When ZnNiRuO$_{4}$ (space group Imm2) is calculated with r²SCAN+U, the net magnetization is 0.00 μB/atom.
We ran r2SCAN meta-GGA on BaSr$_{2}$MnPHF$_{4}$ (space group R3m) and found that its net magnetization is 0.00 μB/atom.
When Cu2NiF8 (space group P2/c) is calculated with r²SCAN+U, the net magnetization is 0.00 μB/atom.
We ran r2SCAN meta-GGA on InMoO$_{3}$ (space group Pc) and found that its net magnetization is 0.00 μB/atom.
When WMo$_{2}$N$_{6}$ (space group R$\bar{3}$m) is calculated with r2SCAN meta-GGA, the net magnetization is 0.00 μB/atom.
When Co2In2Si3 (space group P63/mmc) is calculated with r2SCAN meta-GGA, the net magnetization is 0.00 μB/atom.
When Ta$_{2}$NO$_{7}$ (space group P$\bar{1}$) is calculated with r²SCAN+rVV10, the net magnetization is 0.00 μB/atom.
We ran r2SCAN meta-GGA on TiMoSi2 (space group P21) and found that its net magnetization is 0.00 μB/atom.
When Re4Tc4OsGe (space group Amm2) is calculated with r2SCAN meta-GGA, the net magnetization is 0.00 μB/atom.
We ran r²SCAN+rVV10 on ordered CuTe$_{0.2}$S$_{0.8}$ (space group R$\bar{3}$m) and found that its net magnetization is 0.00 μB/atom.
We ran r²SCAN+U on monoclinic ErNi₂ScO₅ (space group P2₁/c) (remark: 4f moments left out) and found that its net magnetization is 0.00 μB/atom.
We ran r²SCAN+rVV10 on BaAgCl$_{4}$ (space group Cmc2$_{1}$) and found that its net magnetization is 0.00 μB/atom.